Calculated properties

crystal, space group, system, functional, isotropic ¹⁷O hyperfine coupling a [MHz], axial ¹⁷O hyperfine coupling b (A∥ = a + 2b) [MHz], quadrupole coupling eQVzz/h of ¹⁷O [MHz], field-gradient asymmetry η, net spin on the atom (in its Voronoi cell) [electrons], net s spin on the atom (in its PAW sphere) [electrons]
α-Al2O3, R-3c, "Y on Al's site next to Zr on Al's site, charge -1, spin 1, about C1 symmetry, nucleus: O with 3 Al at 1.82 to 2.06 Å and 1 Y at 2.23 Å, 3.34 Å from the atom with the most spin", DFT-HSE06, -4.65, -1.45, 3.21, 0.57, 0.040, 0.001